Computed values

Compound, Space group, Case, lab value, Method, Remark, Work function φ [eV]
RuWP2(010), #31, 5.8 Å thick film, -, PBEsol, -, 4.71
ZnFe2LiAs2(110), #51, 5.8 Å thick film, -, rVV10, doubtful, 4.62
MoW2Si6, -, "(100)-oriented film, film thickness ca. 12 Å, Miller indices {112} in the underlying tetragonal lattice, Ge substitution at the outermost Si positions", -, PBE, -, 4.58
Mg5Ge, R32, "(10-10) surface, 4.7 Å film", -, PBEsol, -, 3.71
Ru5Si3, Pbam, "(100) surface, 10.4 Å film", -, LDA, -, 4.79
AuCo(110), #123, 5.9 Å thick film, -, PBE, -, 4.90
CrSi2-type TaGe2(0001), -, 9.0 Å thick film, -, PBE, -, 4.52
theta-TaN(11-20), #187, 10.2 Å thick film, "TaN (phase not stated): work function 4.3 eV (film, approximate, gate metal)", r2SCAN, -, 4.58
CsCl-type AgLi(110), -, 6.7 Å thick film, -, r2SCAN, -, 3.64
rutile RuO2(001), -, 6.2 Å thick film, RuO2 (P42/mnm): work function 4.9 eV, PBEsol, -, 4.46
Ir(110), -, 8.2 Å thick film, "work function 5.42 eV (fcc, single crystal, (110) face, field emission retarding potential)", PBE, -, 4.97
WNbS4, #6, "two-dimensional (2D) nanosheet, 1L", -, PBE+D3(BJ), -, 5.90
PtMg2Si, -, "(10-10)-oriented film, thickness t ≈ 7 Å (ordered-cell indices)", -, LDA, -, 3.90
Nb2CN(100), #44, 7.5 Å thick film, -, r2SCAN, -, 4.01
NaCl-type YAs(001), -, 17.5 Å thick film, -, PBEsol, -, 4.33
rock-salt ZrN, Fm-3m, "(001) surface, 11.4 Å film", ZrN (Fm-3m): work function 3.9 eV, PBE+rVV10L, -, 2.36
TiH2, -, "(111)-oriented film, ca. 10 Å thick", -, PBEsol, -, 4.25
Ta2AsP(010), #44, 5.0 Å thick film, -, optB88-vdW, -, 4.73
BiIn2(11-20), #187, 5.4 Å thick film, -, LDA, -, 4.21
Ir2TaZrSi2(100), #31, 3.9 Å thick film, -, r2SCAN, -, 4.09
Ti9Se2(010), #55, 23.0 Å thick film, -, LDA, -, 3.64
AuAg, -, "(101)-oriented film, t_film ≈ 10 Å, surface ∥ parent {111}_cubic", -, PBE, -, 4.84
Hf2Ta3C5, Immm, "(010) surface, 9.0 Å film", -, PBEsol, -, 3.65
MnLaSi2(001), #63, 6.0 Å thick film, -, r2SCAN+rVV10, -, 3.56